[r²SCAN] amorphous InGaZnO4 (cooled at 270 K/ps), Ga atom (bonded to 5 O; 3.47 Å from the defect) at an O vacancy (charge 0; the missing O was bonded to 2 In and 2 Zn; nearest metals Zn at 1.5 Å, Zn at 1.9 Å, In at 1.9 Å, In at 2.4 Å and Ga at 3.5 Å) (remark: such values missed their lab check; a learned potential made the glass): C_Q (e²qQ/h) of ⁷¹Ga = 22.8 MHz, electric field gradient asymmetry parameter = 0.86